DFT results

PBE0-D3(BJ)//ωB97X-D3(BJ) run on reaction ZrCl(NH2)(g) + e⁻ → ZrCl⁻(g) + NH2(g) (remark: not checked against measurements; a ground state's spin is unsure) finished: thermodynamic threshold (T = 0 K) = 3.40 eV
r²SCAN-D4//ωB97X-D3(BJ) run on the gas-phase dissociative electron attachment e⁻ + AlCl3(PH3) → AlCl2(PH3)⁻ (as loosely held pieces) + Cl (remark: not checked against measurements) finished: thermodynamic threshold (T = 0 K) = 3.43 eV
CCSD(T)//ωB97X-D3(BJ) run on gas-phase dissociative ionization e⁻ + TiMe4 → TiMe3⁺ + CH3 + 2 e⁻ (remark: not checked against measurements) finished: thermodynamic threshold (T = 0 K) = 9.69 eV
PBE0-D3(BJ)//ωB97X-D3(BJ) run on OH⁻ + B(OH)2 fragmentation channel in DEA to gaseous B(OH)3 (remark: not checked against measurements) finished: thermodynamic threshold (T = 0 K) = 4.53 eV
CCSD(T)//ωB97X-D3(BJ) run on dissociative ionization of gaseous AlH2(NH3) by electron impact to give AlH2 + NH3⁺ + 2 e⁻ (remark: not checked against measurements) finished: thermodynamic threshold (T = 0 K) = 11.12 eV
B2GP-PLYP-D3(BJ)//ωB97X-D3(BJ) run on the gas-phase dissociative ionization e⁻ + GeMe2I2 → GeMeI2⁺ + CH3 + 2 e⁻ (remark: not checked against measurements) finished: thermodynamic threshold (T = 0 K) = 10.28 eV
ωB97M-V//ωB97X-D3(BJ) run on appearance of Br⁺ from gaseous SbOBr2 under electron impact (co-products: SbOBr + 2 e⁻) (remark: not checked against measurements) finished: thermodynamic threshold (T = 0 K) = 12.91 eV
CCSD(T)//ωB97X-D3(BJ) run on gas-phase ion-pair formation e⁻ + GaMe2(NSi2H6) → GaMe2⁺ + NSi2H6⁻ + e⁻ (remark: not checked against measurements) finished: thermodynamic threshold (T = 0 K) = 7.38 eV
B2GP-PLYP-D3(BJ)//ωB97X-D3(BJ) run on dissociative ionization of gaseous TaCl5(OH2) by electron impact to give TaCl5 + H2O⁺ + 2 e⁻ (remark: not checked against measurements) finished: thermodynamic threshold (T = 0 K) = 13.21 eV
B2GP-PLYP-D3(BJ)//ωB97X-D3(BJ) run on gas-phase dissociative ionization e⁻ + GeMe2Et → GeMeEt + CH3⁺ + 2 e⁻ (remark: not checked against measurements) finished: thermodynamic threshold (T = 0 K) = 11.82 eV
B2GP-PLYP-D3(BJ)//ωB97X-D3(BJ) run on electron-induced ionization and fragmentation of an isolated SnH2Cl molecule into a weakly bound SnH2⁺ complex and atomic chlorine (2 outgoing electrons) (remark: not checked against measurements) finished: thermodynamic threshold (T = 0 K) = 10.42 eV
ωB97M-V//ωB97X-D3(BJ) run on gas-phase electron-impact dissociative ionization MoCl + e⁻ → Mo⁺ + Cl + 2e⁻ (remark: not checked against measurements) finished: thermodynamic threshold (T = 0 K) = 10.76 eV
ωB97M-V//ωB97X-D3(BJ) run on dissociative electron capture by gaseous C2HF5 to give CHF2CF2 + F⁻, parent molecule: pentafluoroethane (remark: not checked against measurements) finished: thermodynamic threshold (T = 0 K) = 2.07 eV
r²SCAN-D4//ωB97X-D3(BJ) run on the gas-phase dissociative electron attachment e⁻ + TeHPh → TeH + Ph⁻ (remark: not checked against measurements) finished: thermodynamic threshold (T = 0 K) = 1.60 eV
B2GP-PLYP-D3(BJ)//ωB97X-D3(BJ) run on the gas-phase dissociative ionization e⁻ + GaMe(NH3) → GaMe + NH3⁺ + 2 e⁻ (remark: not checked against measurements) finished: thermodynamic threshold (T = 0 K) = 10.36 eV
CCSD(T)//ωB97X-D3(BJ) run on appearance of H⁺ from gaseous CHFI2 under electron impact (co-products: CFI2 + 2 e⁻) finished: thermodynamic threshold (T = 0 K) = 17.61 eV